DFT results

MnFeAs2 in Pmc21; DFT-r2SCAN; energy gain of the most stable altermagnetic configuration over the lowest non-altermagnetic one: -26.9 meV per magnetic atom